According to r²SCAN, LiCuSe (Pnma) has a copper 3d occupation number per atom of 9.8, a Cu 3d-band center vs. VBM (occupied states) of -2.40 eV, a selenium 4p occupation number per atom of 5.1 and a Se 4p-band center vs. VBM (occupied states) of -3.84 eV. According to r2SCAN shifted to the HSE06 gap, PbZnSe2O8 (#148) has an ordinary refractive index at 589 nm of 1.99 and an index of refraction for c-polarized light (589 nm) of 1.93. According to r²SCAN, Pd3EuB (#221) has a largest local spin moment inside an integration sphere of 6.71 μB. At the r²SCAN level, Pb4AuCa5 (#123) shows a worst-axis resistivity scaling figure of merit ρ0 × λ of 58.3 ×10⁻¹⁶ Ω m². According to r²SCAN, Zn9Ni3Hf (#12) has an absorptive part of the interband relative permittivity at 0.5 eV of 142, an absorptive part of the interband relative permittivity at 0.75 eV of 84, an absorptive part of the interband relative permittivity at 1 eV of 42, an absorptive part of the interband relative permittivity at 1.25 eV of 25, an absorptive part of the interband relative permittivity at 1.5 eV of 20 and an absorptive part of the interband relative permittivity at 2 eV of 17. According to r2SCAN+rVV10, C22H28N2O4 (#2) has a linear pressure coefficient of Eg of -78.7 meV/GPa, a calculated volumetric deformation potential of the energy gap of 1.01 eV, a calculated hydrostatic deformation potential of the lowest direct gap (dE/d ln V) of 0.91 eV and a modulus of hydrostatic compression of 12.9 GPa. According to r2SCAN+rVV10, Au3Rb3Sb2 (#166) has a mh (∥ ab) of 0.79 m_e and a c-axis hole effective mass of 0.34 m_e. According to r²SCAN, InPd6La (#123) has a worst-axis resistivity scaling figure of merit ρ0 × λ of 26.2 ×10⁻¹⁶ Ω m². According to r2SCAN+rVV10 shifted to the HSE06 gap, C12H10Cl2N2O2 (P-1) has a n(589 nm) at 19° from the b axis of 1.67, a n(589 nm) at 46° from c of 1.84 and a n(589 nm) at 43° from the a axis of 1.88. At the r2SCAN+rVV10 level, NpAgI6 (#12) shows a NN Ag–I separation of 2.84 Å and a NN Np–I separation of 2.93 Å. At the r2SCAN+U level, SrPuF5 (C2/c) shows a ΔEf of -4.18 eV atom⁻¹. At the r²SCAN level, Mg2BiS (R-3m) shows an average QTAIM charge of Mg of 1.63 e, an average QTAIM charge of Bi of -1.47 e and an average QTAIM charge of S of -1.79 e. At the r²SCAN level, Y6CO5 (#12) shows an yttrium 4d occupation number per atom of 1.8, a barycentre of the filled part of the Y 4d band referenced to the Fermi energy of -4.05 eV, a carbon 2p occupation number per atom of 3.3, a barycentre of the filled part of the C 2p band referenced to the Fermi energy of -3.04 eV, an oxygen 2p occupation number per atom of 4.9 and a barycentre of the filled part of the O 2p band referenced to the Fermi energy of -6.50 eV. According to r²SCAN, Li5H4F (#166) has a NN Li–F separation of 2.00 Å and a NN Li–H separation of 2.00 Å. At the r²SCAN level, ZnPd3 (#194) shows a palladium 4d occupation number per atom of 9.4, a barycentre of the filled part of the Pd 4d band referenced to the Fermi energy of -2.59 eV, a zinc 3d occupation number per atom of 10 and a barycentre of the filled part of the Zn 3d band referenced to the Fermi energy of -7.03 eV. According to r2SCAN+rVV10, Cs6Br5Cl (C2/m) has a convex hull distance ΔE_hull of 43 meV atom⁻¹, a cohesive energy Ec of 3.18 eV atom⁻¹ and a volumetric mass density of 3.70 g/cm3. At the r²SCAN level, Ta3Cr5N4 (#99) shows a DOS(EF) of 0.26 per eV per atom. According to r²SCAN, K2H7P3O9 (P-1) has a ΔEf of -1.64 eV atom⁻¹. According to r2SCAN+U, UTl2I4Br2 (#12) has an effective hole mass parallel to b of 1.9 m_e, a hole band mass in a direction inclined at 5° to [001] of 3.9 m_e and a mh* (5° from a*) of 9.3 m_e. At the r²SCAN level, Al4NiCoY2 (#38) shows a Drude plasma frequency of 3.64 eV, a √⟨v_F²⟩ of 3.85 ×10⁵ m/s, a resistivity–mean free path product (ρλ) of 15.6 ×10⁻¹⁶ Ω m², a min. plasma freq. of 2.85 eV, a maximum plasma frequency of 4.51 eV and a product of bulk resistivity and mean free path (ρ0λ) along the optimal axis of 10.6 ×10⁻¹⁶ Ω m². According to r2SCAN+rVV10, HfMnSr2Se5 (#36) has a manganese 3d occupation number per atom of 5.4, a Mn 3d-band center vs. VBM (occupied states) of -2.45 eV, a hafnium 5d occupation number per atom of 2.6, a selenium 4p occupation number per atom of 5.0 and a Se 4p-band center vs. VBM (occupied states) of -2.30 eV. At the r²SCAN level, Ga2RuNiY (#119) shows a worst-axis resistivity scaling figure of merit ρ0 × λ of 16.2 ×10⁻¹⁶ Ω m². At the r²SCAN level, Pd4MnBa2As3 (#115) shows a fractional change in magnetic moment per fractional change in volume of 0.21 and a modulus of hydrostatic compression of 84.3 GPa. According to r²SCAN, RhZnBi2O6 (#146) has a mean atomic spin moment of rhodium including its induced spin density of 0.96 μB. According to r²SCAN, Ru4SmB4 (#142) has a compression modulus of 254 GPa. According to r²SCAN, BiSnHf6 (#200) has a R at λ = 450 nm of 51 %, a R at λ = 550 nm of 49 %, a R at λ = 633 nm of 53 % and a R at λ = 650 nm of 54 %. According to r2SCAN+rVV10 shifted to the HSE06 gap, Tb2Te3 (Fddd) (remark: 4f levels left out) has a calculated absorption onset energy minus bandgap of 0.90 eV, a direct optical absorption onset E_onset at 10 μm⁻¹ of 2.20 eV, a direct absorption coefficient at 589 nm of 2.1 per μm and a photovoltaic efficiency limit of a 0.5 μm film from direct optical transitions of 11.6 %. According to r2SCAN+SOC, C10H13Cl3S2Se (#2) has a SOC-induced valence-band spin splitting of 0.00 meV, a VB spin-splitting coefficient α of 0.00 eV Å, a magnitude of the conduction-band spin splitting of 0.00 meV and a spin-splitting coefficient α for conduction electrons of 0.00 eV Å. At the r2SCAN+rVV10 level, C11H11F3N2O4S (#2) shows an electron m* at 8° relative to the c axis of 12 m_e and an electron effective mass in a direction tilted 5 degrees from the a axis of 33 m_e. According to r²SCAN, Al2ZnNi5 (#139) has an absolute value of the nuclear quadrupole coupling constant of aluminum of 0.232 MHz and a highest pure quadrupole resonance frequency of aluminum of 0.069 MHz. According to r2SCAN+rVV10, C11H11BrN2O2S (P-1) has a linear pressure coefficient of Eg of -119 meV/GPa, a calculated volumetric deformation potential of the energy gap of 1.35 eV, a calculated hydrostatic deformation potential of the lowest direct gap (dE/d ln V) of 1.35 eV and a modulus of hydrostatic compression of 11.4 GPa. According to r²SCAN, InZnBa (#187) has an optical dielectric constant (real part, 633 nm) of -4.5 and a dielectric loss factor ε″ at 633 nm wavelength of 7.8.